Crystal, Symmetry, System, Functional, Remark, Result
Cs2PtF6 (cesium hexafluoroplatinate(IV)), P-3m1, -, r2SCAN meta-GGA, -, calculated band gap 3.12 eV
pyrite-type magnesium ditelluride, -, "(110)-oriented surface, 7.4 Å thick film", HSE06@PBE, -, ionization potential 5.20 eV
Ga2CuPdBa, P4/nmm, -, DFT (PBEsol), -, volume 20.1 Å³ per atom
NiPtFe4, Pmmm, "(110)-oriented surface, 4.2 Å thick film", HSE12s, doubtful, spin polarisation near the Fermi level -17.67 %
Al4GaAg3Sr2, P-4m2, -, PET-MAD-S 1.6 (machine-learned potential), -, bulk modulus 59 GPa
RuPdO4, -, "(010) film, about 10 Å thick ({110} on the underlying tetragonal axes)", DFT (PBEsol), -, work function 6.41 eV
Cu2Pt2Y, I4/mmm, "(100)-oriented surface, 7.5 Å thick film", r²SCAN+SOC, -, work function 3.95 eV
PdNi2PtLa4, Pmm2, -, r2SCAN meta-GGA, -, bulk modulus 69 GPa
GaCsH2, P2_1/m, -, HSE06 hybrid DFT, -, calculated band gap 1.51 eV
Ni2CoFe2Mn, P4/mmm, "(110)-oriented surface, 5.2 Å thick film", DFT (PBEsol), -, density of states within about 0.2 eV of the Fermi level 1.056 states/eV per atom; spin polarisation near the Fermi level -43.22 %
ZnBa2, I4/mmm, "(110)-oriented surface, 14.3 Å thick film", DFT (PBEsol), -, work function 2.55 eV
Cu4AgF8, C2/m, "neutral point defect V_{Cu} (site 1 of 2), 26-atom host supercell, chemical potentials taken from the elemental phases", r2SCAN meta-GGA, doubtful, formation energy 0.52 eV
ordered Cs0.5Rb0.5Au, Fm-3m, "point defect Sr_{Cs}, 1/8 substitution", r2SCAN meta-GGA, -, lattice constant a 8.324 Å; mean distance from the doped site to its 8 nearest neighbours 3.194 Å; change in volume per atom -2.284 %
MoNb2CN2, P3m1, -, r²SCAN+rVV10, -, density of states within about 0.4 eV of the Fermi level 0.202 states/eV per atom
Sn2Hf3S5Se5, P3m1, "neutral point defect V_{Se} (site 3 of 5), supercell of 45 atoms", r2SCAN meta-GGA, "doubtful: the moment doesn't fit the electron count, so bands are partly filled on this k-mesh", net spin moment of the cell 1.823 μB; largest spin moment on one atom 0.266 μB
InCuSrS3, Cmcm, "neutral point defect V_{Sr}, supercell of 36 atoms", HSE06 hybrid DFT, -, calculated widest gap near the Fermi level 1.673 eV; calculated gap between filled and empty levels 0.000 eV